First-principles data

| Crystal | Space group | Functional | Computed energy gap including spin-orbit interaction [eV] | lab value |
|---|---|---|---|---|
| Bi2CaTeO8 | Cmmm | DFT-r2SCAN | 0.00 | - |
| Ga2IrLa | P2_1/m | DFT-r2SCAN | 0.00 | - |
| SnAu6CuSr2 | C2/m | DFT-r2SCAN | 0.00 | - |
| Au4Ag2Mg3 | C2/c | DFT-r2SCAN | 0.00 | - |
| RhOsEuSi2 | I-4m2 | DFT-r2SCAN | 0.00 | - |
| Pt12MnHf3 | P4/mmm | DFT-r2SCAN | 0.00 | - |
| Bi2AuCs | P2/m | DFT-HSE06 | 0.00 | - |
| Mg4PdPt2Au | R-3m | DFT-r2SCAN | 0.00 | - |
| SnAgSc | P-62m | DFT-HSE06 | 0.00 | - |
| IrSc2CoO8 | Cmmm | r²SCAN+U | 0.00 | - |
| CuBa2PoO6 | Fm-3m | DFT-r2SCAN | 0.00 | - |
| InGaBi2 | I-42d | DFT-HSE06 | 0.00 | - |
| BiBa6Se2I3 | C2/m | DFT-HSE06 | 0.00 | - |
| Fe6TiHf5 | Immm | DFT-r2SCAN | 0.00 | - |
| pentatungsten trisilicide (W5Si3) | I4/mcm | DFT-r2SCAN | 0.00 | band gap = 0 eV (a metal, no gap) |
| Sn6Fe3Ba | Cmcm | DFT-r2SCAN | 0.00 | - |
| MnHf10Sb5 | I422 | DFT-r2SCAN | 0.00 | - |
| scandium monotelluride (ScTe) | P-6m2 | r²SCAN+rVV10 | 0.00 | - |
| Sn2CuSb3 | Cc | r²SCAN+rVV10 | 0.00 | - |
| SnRh2Te | P2_1/c | DFT-r2SCAN | 0.00 | - |
| IrNiAs | P4/nmm | DFT-HSE06 | 0.00 | - |
| Y5Si2Te2 | Cmce | r²SCAN+rVV10 | 0.00 | - |
| HfIn3Y3Te8 | R-3m | DFT-HSE06 | 0.00 | - |
| Sr6Sb2PS | P21/c | r²SCAN+rVV10 | 0.00 | - |